Calculated properties

r²SCAN+rVV10 predicts that a single Mn adatom on the Mo(211) surface (remark: the slab's magnetism may be an artefact) has a shortest distance to an Mo atom at the transition state of the lowest-barrier hop of 2.65 Å, a saddle-point height over the outermost atom of the clean surface, lowest-energy hopping path of 1.43 Å, a Bader charge at the saddle point for the most favorable hop of 0.27 e and a magnitude of the adatom's Hirshfeld spin moment at the transition state of the lowest-barrier hop of 4.42 μ_B.
r²SCAN on r²SCAN+rVV10 geometries gives a C atom (in C8H20N2Si; bonded to 2 H, N and C; one of 4 alike) of reacted SiH2(NEt2)2 (split into C8H20N2Si (on Ir) and 2 × H (on Ir)) on clean Ir(111) (surface concentration Γ = 0.63 nm⁻²) (remark: other products may be lower) a Bader atomic charge q(C) in the electronic ground state of 0.41 e and a difference between the highest and lowest initial-state C 1s shifts of like atoms of 0.27 eV.
r²SCAN+rVV10 predicts that the band of the bend of NH bonded to three Ta (mixed with the symmetric Ta-N stretch of NH bonded to three Ta; the 2nd highest in wavenumber of 3 such; 10 modes per cell) on θ-TaN(0001), with a full layer of NH in the places of the next N (0.9 nm² cell) (remark: such values missed their lab check in r2SCAN+rVV10; an idealized termination) has an intensity-weighted mean harmonic frequency of 724 cm-1 and a harmonic band position after H → D exchange of 620 cm-1.
HSE06 on r²SCAN geometries gives an O atom (bonded to 3 In and 1 Zn; 3.40 Å from the defect) at interstitial H (charge -1; as a hydroxyl; nearest metals In at 2.6 Å, Zn at 2.6 Å, Zn at 2.6 Å, In at 2.7 Å and In at 2.8 Å) in a-In–Ga–Zn–O with cation ratio In:Ga:Zn = 2:1:2 (remark: such values missed their lab check; a learned potential made the glass; it may ionize in a larger cell; metals trap two of the electrons, and in HSE06 such forms are almost never as stable as charge +1) a nuclear quadrupole coupling constant C_Q of ¹⁷O of -3.75 MHz.